Calculated properties

Ni(CH$_3$O)Cl + CH$_3$OH → Ni(CH$_3$O)$_2$ + HCl (gas-phase protonolysis) was studied in ωB97X-D3(BJ), where its R_Ni–Cl (reacting bond in reactant 1) equals 2.08 Å, its Mayer bond order in reactant 1 of the Ni–Cl bond involved in the reaction equals 1.08, its Hirshfeld charge of Ni in the first reactant equals 0.40 e, its R_H–O (reacting bond in reactant 2) equals 0.96 Å and its MBO(H–O) for the reacting bond in the second reactant equals 0.98.